Simulation summary

[r2SCAN + spin-orbit coupling] RbGeBr3 (space group R3m): spin splitting of the valence band = 4 meV, valence-band linear Rashba/Dresselhaus spin-splitting coefficient = 0.43 eV Å, spin-orbit split-off energy of the conduction band = 0.16 eV, conduction-electron spin splitting = 0.00 meV
[r2SCAN+rVV10] C7H10OS4Si (space group P-1): CBM effective mass = 3.00 mₑ
[r2SCAN+rVV10] C12H16N2O6S2 (space group P21/c): EFG V_zz (N) = 2.71 ×10²¹ V/m², (V_xx − V_yy)/V_zz at the N site = 0.34, modulus of the nitrogen nuclear quadrupole coupling e²Qq/h = 1.34 MHz, maximum nitrogen nuclear quadrupole resonance (NQR) frequency = 1.12 MHz, EFG V_zz (S) = -1.45 ×10²¹ V/m², (V_xx − V_yy)/V_zz at the S site = 0.88
[r2SCAN+rVV10] Sn6PTe3S2 (space group C2/m): compression modulus = 54 GPa
[r2SCAN shifted to the HSE06 gap] InSbO4 (space group I41md): long-wavelength index of refraction = 1.97, electronic part of the relative permittivity (ε_el) = 3.89, index of refraction at 589 nm = 2.03, Δn (long-wavelength limit) = 0.077, optical birefringence at 589 nm = 0.062, direct absorption edge (α = 1 μm⁻¹) = 2.75 eV
[r²SCAN] Ca2TaPt3Ge4 (space group P-4m2): theoretical bandgap energy = 0.0 eV
[r2SCAN+rVV10] KYSiSe4 (space group P21): average Bader volume of K = 22.0 Å^3, average Bader volume of Y = 15.5 Å^3, average Bader volume of Si = 7.7 Å^3, average Bader volume of Se = 36.7 Å^3
[r²SCAN] LaRh2Sb (space group Pnma): ω_p = 2.64 eV, v_F,rms = 3.38 ×10⁵ m/s, resistivity–mean free path product (ρλ) = 25.9 ×10⁻¹⁶ Ω m², smallest intraband plasma frequency = 1.79 eV, ω_p,max = 3.60 eV, ρλ along the most favorable axis = 15.5 ×10⁻¹⁶ Ω m²
[r²SCAN] Mg2Co3Ni (space group R-3m): ε_2^inter(0.5 eV) = 97, ε_2^inter(0.75 eV) = 51, ε_2^inter(1 eV) = 31, ε_2^inter(1.25 eV) = 28, ε_2^inter(1.5 eV) = 21, ε_2^inter(2 eV) = 15
[r²SCAN] Nb3Mn3C (space group I41md): ω_p = 1.48 eV, v_F,rms = 1.60 ×10⁵ m/s, resistivity–mean free path product (ρλ) = 40.6 ×10⁻¹⁶ Ω m², smallest intraband plasma frequency = 1.18 eV, ω_p,max = 1.60 eV, ρλ along the most favorable axis = 35.2 ×10⁻¹⁶ Ω m²
[r2SCAN+rVV10] Ba3Ca3As2P4 (space group P-62m): hydrostatic pressure coefficient of the energy gap = -0.1 meV/GPa, theoretical dE_g/d ln V = 0.00 eV, theoretical direct band gap deformation potential ∂E_g,dir/∂ln V = 0.82 eV, bulk modulus under hydrostatic loading = 46.9 GPa
[r2SCAN+rVV10] SrIn3Bi3 (space group P21/m): atomic volume = 31 A^3/atom
[r²SCAN] skutterudite SrCo4Sb12: average Bader volume of Sr = 18.7 Å^3, average Bader volume of Co = 13.8 Å^3, average Bader volume of Sb = 26.1 Å^3
[r²SCAN] ZrRu2 (space group P63/mmc): average net Bader charge per Zr atom = 1.59 e, average net Bader charge per Ru atom = -0.79 e
[r²SCAN] Mg3RhIn2 (space group Cmmm): nearest-neighbour bond length d(Mg–Rh) = 2.76 Å, nearest-neighbour bond length d(Mg–In) = 2.86 Å, nearest-neighbour spacing d(In–In) = 3.03 Å
[r2SCAN+rVV10] FrK2Br3 (space group P-3m1): EFG V_zz (Fr) = -18.0 ×10²¹ V/m², (V_xx − V_yy)/V_zz at the Fr site = 0.00, EFG V_zz (K) = 0.41 ×10²¹ V/m², (V_xx − V_yy)/V_zz at the K site = 0.00, modulus of the potassium nuclear quadrupole coupling e²Qq/h = 0.600 MHz, maximum potassium nuclear quadrupole resonance (NQR) frequency = 0.300 MHz